Simulation summary

hydroxylated (-111) surface of monoclinic HfO2 with 2.3 terminal and 2.3 bridging OH groups per nm², N atom (in C6H18HfN3; bonded to 2 C and Hf) of the adsorbed product of the step O-H* + HfCp(NMe2)3 → O-Hf(NMe2)3* + CpH, adsorbate coverage of 0.76 per nm²
functional: r2SCAN ΔSCF on r2SCAN+rVV10 geometries
remark: its lab check passed, but had no case like this; the product may have lower forms
N 1s core ionization energy (relative to the vacuum level of the surface with no adsorbate, calibrated using one experimental peak): 402.69 eV

bare CoSi2(111) slab whose topmost trilayer is Si–Co–Si, N atom (in N2; bonded to N, and to Co of the surface) of reacted N2O (split into N2 (on Co) and O (on Si)), adsorbate coverage of 0.91 per nm²
functional: r2SCAN ΔSCF on r2SCAN+rVV10 geometries
remark: its lab check passed, but had no case like this; other products may be lower
N 1s binding energy (referenced to the Fermi level, calibrated to one measured line): 400.11 eV

β-Si3N4(0001) surface with 6.0 NH2 and 6.0 NH groups per nm², surface N atom (bonded to 2 H and Si, and to Hf of the adsorbate; 0.1 Å above the adsorbate-free surface's top heavy atom) beside the adsorbed product of the step N-Hf(NH2)2(NEtMe)* + NH3 → N-Hf(NH2)3* + HNEtMe (earlier: Hf(NEtMe)4 binds at N-H and loses NEtMe as HNEtMe, then NH3 replaces the grafted group's NEtMe with NH2, releasing HNEtMe (twice)), adsorbate coverage of 0.67 per nm²
functional: HSE06 ΔSCF on r2SCAN+rVV10 geometries
remark: its lab check passed, but had no case like this; the product may have lower forms
N 1s core ionization energy (relative to the vacuum level of the surface with no adsorbate, calibrated using one experimental peak): 402.75 eV
nitrogen 1s core-electron binding energy shift (ΔCEBE) from the same level in the substrate: 2.31 eV

SiO2 film on the Si(001) substrate, added N atom (bonded to 3 Si at 1.81 to 1.82 Å; 4.2 Å into the Si from the interface) at N on Si's site with added H (charge 0; 3.5 Å into the Si from the interface) in a stack
functional: HSE06 ΔSCF
remark: atoms' shifts narrowly missed their lab check; one small model of the interface
Si-VBM-referenced N 1s binding energy E_b with single-line calibration to experiment: 397.09 eV